Simulation summary

barium titanium tin oxide (Ba2TiSnO6) in Amm2 (uniaxial strain ∥ [001]: +2%, transverse dimensions constant) was studied in DFT-r2SCAN, where its mean distance to the nearest neighbour equals 2.135 Å, its shortest distance from Ba to its first shell of neighbours equals 2.829 Å and its longest distance from Ba to its first shell of neighbours equals 3.066 Å.

AgBiCr2O8 in I-4 (+3.6% shear strain between [100] and [001]) was studied in DFT-PBEsol, where its mean distance to the nearest neighbour equals 1.782 Å, its shortest distance from Ag to its first shell of neighbours equals 2.380 Å and its longest distance from Ag to its first shell of neighbours equals 2.541 Å.

Within DFT-PBEsol, HfTi7Si8 in Pm (-4.5% biaxial strain in the (001) plane, other dimensions held) is found to have a mean distance to the nearest neighbour of 2.390 Å, a shortest distance from Ti to its first shell of neighbours of 2.442 Å and a longest distance from Ti to its first shell of neighbours of 2.740 Å.

Within DFT-PBEsol, LuScAl2O6 in P4/mmm (on the lattice of LuYAl2O6) is found to have a mean distance to the nearest neighbour of 1.980 Å and a mean distance from the Sc site to its 12 nearest neighbours of 2.585 Å.

Within DFT-PBE, indium orthotantalate (InTaO4) in Cmmm (using the InVO4 cell parameters) is found to have a mean distance to the nearest neighbour of 1.969 Å and a mean distance from the Ta site to its 6 nearest neighbours of 1.967 Å.

Within DFT-PBEsol, a 2D sheet of GaSbSeTe2 is found to have a mean distance to the nearest neighbour of 2.793 Å, a height between the outermost atoms of 6.766 Å, a lattice constant a of 4.049 Å and a mean distance from the Ga site to its 6 nearest neighbours of 2.844 Å.

ordered AlSe0.5S0.5 in P-6m2 (biaxially strained by +2.25% in the (0001) plane, cell otherwise fixed) was studied in PBE+D3(BJ), where its mean distance to the nearest neighbour equals 2.407 Å, its shortest distance from Se to its first shell of neighbours equals 2.450 Å and its longest distance from Se to its first shell of neighbours equals 2.450 Å.

the Ho-Co-Cd-Ga compound HoCoCd2Ga3 in P-4m2 (biaxially strained by +3% in the (001) plane, cell otherwise fixed) was studied in DFT-PBE, where its mean distance to the nearest neighbour equals 2.769 Å, its shortest distance from Cd to its first shell of neighbours equals 2.665 Å and its longest distance from Cd to its first shell of neighbours equals 3.180 Å.

Within DFT-PBE, Li2ZrTeO6 in R3 (+1.6% biaxial strain in the (0001) plane, other dimensions held) is found to have a mean distance to the nearest neighbour of 1.990 Å, a shortest distance from Li to its first shell of neighbours of 2.062 Å and a longest distance from Li to its first shell of neighbours of 2.066 Å.

Within DFT-r2SCAN, ordered Hf0.5Ti0.5N in P-6m2 (sheared by +1.5% between the [11-20] and [1-100] axes) is found to have a mean distance to the nearest neighbour of 2.172 Å, a shortest distance from Ti to its first shell of neighbours of 2.158 Å and a longest distance from Ti to its first shell of neighbours of 2.186 Å.

Within DFT-r2SCAN, bismuth silicide (BiSi3) in Im-3m (biaxially strained by +2% in the (001) plane, cell otherwise fixed) is found to have a mean distance to the nearest neighbour of 2.752 Å, a shortest distance from Bi to its first shell of neighbours of 2.752 Å and a longest distance from Bi to its first shell of neighbours of 2.807 Å.

ordered PtGe0.5Si0.5 in P21/m (using the Ni2GeSi cell parameters) was studied in DFT-PBE, where its mean distance to the nearest neighbour equals 2.366 Å and its mean distance from the Pt site to its 10 nearest neighbours equals 2.547 Å.

Within r2SCAN+D3(BJ), ordered GaSe0.5S0.5 in P63mc (biaxially strained by -1.5% in the (0001) plane, cell otherwise fixed) is found to have a mean distance to the nearest neighbour of 2.375 Å, a shortest distance from Ga to its first shell of neighbours of 2.337 Å and a longest distance from Ga to its first shell of neighbours of 2.427 Å.

Within rev-vdW-DF2, ordered Sn0.5Ge0.5S in Pmn21 (sheared by +4.5% between the [001] and [010] axes) is found to have a mean distance to the nearest neighbour of 2.553 Å, a shortest distance from Sn to its first shell of neighbours of 2.652 Å and a longest distance from Sn to its first shell of neighbours of 2.672 Å.

lithium strontium rhenium oxide (LiSr2ReO6) in Fm-3m (using the LiBa2ReO6 cell parameters) was studied in DFT-PBEsol, where its mean distance to the nearest neighbour equals 2.105 Å and its mean distance from the Sr site to its 12 nearest neighbours equals 2.855 Å.

scandium lead bismuth oxide (ScPb2BiO6) in Imm2 (using the ScPb2SbO6 cell parameters) was studied in DFT-PBE, where its mean distance to the nearest neighbour equals 2.102 Å and its mean distance from the Bi site to its 6 nearest neighbours equals 2.074 Å.